{"formula": "gas-phase dissociative electron attachment e⁻ + AlMe2(SiMe3) → AlMe2⁻ + SiMe3", "xc": "PBE0-D3(BJ)//ωB97X-D3(BJ)", "remark": "not checked against measurements", "E_th (thermochemical, 0 K) [eV]": 2.05}